Simulation summary

formula  space group  case  method  remark  result
Mo/TiN/Mo trilayer of bcc Mo(110) and approximately 15 Å of TiN quenched from the melt  -  minimum-energy sample out of 3 small ones, bottom layer first, close-packed directions ∥  r²SCAN + Landauer transport  this method missed its lab check on sharp joins of pure metals; a learned potential made the glass  ASR (area-specific resistance) 5.08 fΩ m²; mean electron reflectance 85.5 %; area-normalized Landauer conductance 0.1681 ×10¹⁵ S/m²
α-quartz SiO2  P3221  Cu(i) center, charge 0, spin 1/2, about C2 symmetry, nucleus: O with 2 Si at 1.63 to 1.64 Å and 1 Cu at 2.15 Å, 2.15 Å from the atom with the most spin, mean of 2 alike  HSE06  this charge is never the stable one  ¹⁷O A-tensor eigenvalue of smallest magnitude -20.4 MHz; ¹⁷O A-tensor eigenvalue of intermediate magnitude -20.5 MHz; largest-magnitude principal value of the ¹⁷O hyperfine tensor -25.8 MHz; core-polarisation term of the isotropic ¹⁷O HFCC 0.85 MHz
gas-phase ion-pair formation e⁻ + Si(NMe2)2(NEtMe) → Si(NMe2)2⁺ + NEtMe⁻ + e⁻  -  -  PBE0-D3(BJ)//ωB97X-D3(BJ)  not checked against measurements  thermodynamic threshold energy at 0 K 8.86 eV
MgO  Fm-3m  Hg on Mg's site, in its lowest form at each charge  DD-r²SCAN  not checked against measurements  isotropic elastic dipole in charge state 0 (positive for lattice expansion) 13.5 eV
gas-phase reaction Ru(allyl)2(cod) → Ru(allyl)(cod) + allyl  -  cod: 1,5-cyclooctadiene  ωB97M(2)//PBE0-D3(BJ)  not checked against measurements; far from the other functionals  bond dissociation enthalpy, ΔH_298 296.2 kJ mol⁻¹
clean RuAl(110) surface  -  Cl atom (bonded to Mo) of intact adsorbed MoOCl4, areal coverage of 1.00 per square nanometer  PBEsol ΔSCF on r²SCAN+rVV10 geometries  not checked against measurements; at best metastable, as a reacted form is lower; a charge-transfer final state, so the main line may lie higher  ΔEB(Cl 2p3/2) relative to Mo-bonded Cl in MoOCl4 gas with the surface's pre-adsorption work function added -3.14 eV
gas-phase dissociative electron attachment e⁻ + Si(NHtBu) → Si + NHtBu⁻  -  -  CCSD(T)//ωB97X-D3(BJ)  not checked against measurements  thermodynamic threshold energy at 0 K 3.36 eV
polar Pca2₁ phase of Hf0.5Zr0.5O2 with 6.25 cat.% La and compensating vacancies on 1.56% of O sites  -  epitaxially strained to the (111) plane of the polar phase at +2% biaxial strain, in its own lowest-energy orientation, single Hf15Zr15La2O63 SQS  LDA  not checked against measurements  ΔE relative to the polar Pca2_1 film 0.0 meV per formula unit